Simulation summary

- Ti2SiGe3 (space group Pc): GGA-PBEsol mean atomic volume 15.1 Å3/atom
- Zr3SnS8, sheet: GGA-PBE CBM depth below vacuum 6.53 eV
- rock-salt FeO, started as rocksalt: GGA-PBE net spin moment 2.00 Bohr magnetons per atom
- GaAlAsSb (space group P3m1), +1.6% uniaxial strain along [0001]: GGA-PBE avg. transverse strain εT -0.258 %